We ran r2SCAN+rVV10 on the reaction Mo(CO)6 → Mo(CO)5* + CO on aminated m-HfO$_2$(001) with 3.8 bridging NH$_2$/nm² and 3.8 bridging OH/nm² (lateral cell area: 1.06 nm²) (remark: the slab has a lower form) and found that its Bader charge on the reacting O atom in the transition state is -1.30 e, its Bader charge on the reacting Mo atom in the transition state is 1.43 e and its Bader charge on the reacting C atom in the transition state is 1.10 e.